Calculated properties

Within Boltzmann equation in r²SCAN, with Ga's mass set to 27, ZnGa₂GeN₄ [P-42m] (temperature: 300, grain: 20, mass of: Ga, mass: 27.0) is found to have an orientationally averaged lattice thermal conductivity κ_lat with boundary scattering in 20 nm grains and the mass of one element changed (r²SCAN-BTE, T = 300 K) of 11.07 W/m-K.

Within Boltzmann equation in r²SCAN, with Sn's mass set to 27, MgAl₂SnP₄ [I-4] (temperature: 300, grain: 20, mass of: Sn, mass: 27.0) is found to have an orientationally averaged lattice thermal conductivity κ_lat with boundary scattering in 20 nm grains and the mass of one element changed (r²SCAN-BTE, T = 300 K) of 7.24 W/m-K.

LiLaAlSbO₆ [P312] (temperature: 300, grain: 20, mass of: Li, mass: 1.0) was studied in Boltzmann equation in r²SCAN, with Li's mass set to 1, where its orientationally averaged lattice thermal conductivity κ_lat with boundary scattering in 20 nm grains and the mass of one element changed (r²SCAN-BTE, T = 300 K) equals 2.73 W/m-K.

Within Boltzmann equation in r²SCAN, with Ge's mass set to 28.1, ordered Ge₀.₂₅Si₀.₇₅C [I-42m] (temperature: 300, grain: 20, mass of: Ge, mass: 28.1) is found to have an orientationally averaged lattice thermal conductivity κ_lat with boundary scattering in 20 nm grains and the mass of one element changed (r²SCAN-BTE, T = 300 K) of 29.90 W/m-K.

Within Boltzmann equation in r²SCAN, with Zn's mass set to 28, chalcopyrite ZnSiP₂ (temperature: 300, grain: 20, mass of: Zn, mass: 28.0) is found to have an orientationally averaged lattice thermal conductivity κ_lat with boundary scattering in 20 nm grains and the mass of one element changed (r²SCAN-BTE, T = 300 K) of 7.36 W/m-K.